Computed values

Formula, Space group, Theory, Bulk modulus B [GPa]
Ni2TiP2, No. 139, PET-OMat-S (machine-learned potential), 182
AgBS2, No. 122, DFT-PBEsol, 105
MoZrTiSi6, No. 3, DFT-PBEsol, 167
Sc2Se2Te, Immm, DFT (LDA), 49
Y2InSc3N6, No. 47, PET-MAD-S 1.6 (machine-learned potential), 174
BiBa, No. 189, PET-OMat-S (machine-learned potential), 22
Mo2Nb2CN3, Pmm2, PET-OMat-S (machine-learned potential), 333
AlLaCa2N, No. 123, DFT-PBEsol, 59
AlTl2LiCl6, No. 225, DFT-PBEsol, 31
CuAuCa2, No. 225, DFT-PBEsol, 50
Pt6Mg2B, No. 225, DFT-PBEsol, 209
Al2CuRu, No. 225, DFT-r2SCAN, 179